clean (111) surface of Cu$_{2}$O, surface Cu atom (bonded to O; 3.2 Å below the adsorbate-free surface's top heavy atom; one of 6 alike) beside reacted AlMe3 (split into CH3Al (on O), CH3 (on O) and CH3CuO (with CuO from the slab, with no bond to the surface)), θ = 0.81 nm⁻² / HSE06 ΔSCF on r2SCAN+rVV10 geometries (remark: its lab check passed, but had no case like this; another termination may be more stable; the surface is metastable, as it has a lower form; includes a rearrangement of the slab; other products may be lower; less sure for a transition metal in a compound) / E$_{B}$(Cu 2p3/2) − E$_{B}$(substrate Cu 2p3/2): -0.04 eV